bare AlN(10-10), Cl atom (bonded to N of the surface) of reacted Cl2 (split into Cl (on Al) and Cl (on N)), coverage 1.08 per nm²
functional: r2SCAN ΔSCF on r2SCAN+rVV10 geometries
remark: not checked against measurements; other products may be lower
Cl 2p3/2 core-level shift in the initial-state approximation (referenced to Cl bonded to Cl in gas-phase Cl2): 0.03 eV

bare CoSi2(111), ending in a Si-Co-Si trilayer, Cl atom (bonded to Mo) of intact adsorbed MoCl5, coverage 0.91 per nm²
functional: r2SCAN ΔSCF on r2SCAN+rVV10 geometries
remark: not checked against measurements; at best metastable, as a reacted form is lower
Cl 2p3/2 BE shift, initial-state part (adsorbate-free surface WF added, reference: Cl bonded to H in gas-phase HCl): -0.96 eV